Simulation summary

| compound | symmetry | system | theory | remark | result | measured |
|---|---|---|---|---|---|---|
| chalcopyrite silver gallium diselenide | - | - | r2SCAN+rVV10 | - | bulk modulus B 60 GPa | bulk modulus = 54.8 GPa (chalcopyrite) |
| tetragonal Co₄Ni₅ | I4/mmm | (100)-oriented surface | DFT-r2SCAN | - | vacuum work function 4.58 eV | - |
| YHf2N3 | P63/mmc | (10-10) surface | DFT-r2SCAN | - | vacuum work function 2.35 eV | - |
| Y2AlSe | Cmcm | - | DFT-HSE06 | - | calculated band gap 0.00 eV | - |
| monoclinic KCo(C₂H₈N₂)(CO₃)₂·H₂O | P2/c | (111̄)-oriented surface, NSP calculation | r2SCAN+U+rVV10 | - | E_surf 0.30 J/m² | - |
| triclinic As₂S₃ (diarsenic trisulfide) | P1̄ | - | HSE06+D3 | - | calculated band gap 1.79 eV | As2S3 (amorphous): optical gap = 2.3 eV (approximate one-photon absorption edge) |
| triclinic Hf₁₅NbO₃₂ | P1 | (011)-oriented surface | DFT-r2SCAN | may be polar | E_surf 1.28 J/m² | - |
| monoclinic Ga₄Sb₂S₉ | P2₁/m | - | DFT-r2SCAN | - | r2SCAN high-frequency relative permittivity 7.63 | - |
| Pd2MnSn | Fm-3m | (110) surface | DFT-r2SCAN | - | vacuum work function 4.45 eV | - |
| tetragonal Hf₃Si₂ | P4/mbm | (201)-oriented surface | DFT-r2SCAN | - | E_surf 2.12 J/m² | - |
| tetragonal InSn₃Te₄ | P4/mmm | - | r2SCAN+rVV10 | - | volume 31.2 Å^3/atom | - |
| Ti3RhN | Cmcm | interstitial N | DFT-r2SCAN | - | single-atom nitrogen binding energy in the host 1.31 eV; partial atomic volume of a single added N atom 4.0 Å³; difference in total cell magnetic moment (with minus without one interstitial N atom) 0.00 Bohr magnetons | - |
| trigonal Ca₇Cu₁₆MnS₁₆ | P3̄m1 | (011̄2)-oriented surface | DFT-r2SCAN | - | E_surf 0.47 J/m² | - |
| triclinic BiNiO(AsO₄) | P1̄ | (11̄1)-oriented surface | HSE06, as a correction to r2SCAN+U+rVV10 | - | HSE06 ionization potential 7.63 eV; HSE06 electron affinity 3.27 eV | - |
| orthorhombic BaPtIn₂ | Cmcm | (112)-oriented surface | DFT-r2SCAN | - | vacuum work function 3.24 eV | - |
| trigonal Zr₁₀AlSb₆ | P3̄1m | - | DFT-r2SCAN | - | heat of formation -0.78 eV atom⁻¹ | - |
| cubic Ca₂Ge (dicalcium germanide) | Fm3̄m | - | r2SCAN+rVV10 | - | net magnetic moment μ 0.00 μB per atom | - |
| cubic Li₂Ga₃SbO₈ | P4₃32 | - | DFT-r2SCAN | - | net magnetic moment μ 0.00 μB per atom | - |
| β-TeO2 | Pbca | - | r2SCAN+D4 | - | heat of formation -1.10 eV atom⁻¹ | formation enthalpy = -77.1 kcal/mol (tellurite) |
| B11 TiAu | P4/nmm | - | RPA on RPBE's orbitals, for r2SCAN's lowest face | - | γ_RPA 1.89 J/m² | - |
| Li2PdSn | F-43m | - | DFT-r2SCAN | - | modulus of rigidity 31 GPa; tensile modulus 82 GPa | - |
| tetragonal HfTaSe | P4/nmm | (001)-oriented surface | DFT-r2SCAN | - | ΔE_H* (r2SCAN) 0.65 eV | - |
| tetragonal MnSi₂ (manganese disilicide) | P4/mmm | - | OFR2 | - | volume 12.8 Å^3/atom | - |
| orthorhombic Mg₆GaGe₂ | Immm | - | DFT-r2SCAN | - | calculated band gap 0.00 eV | - |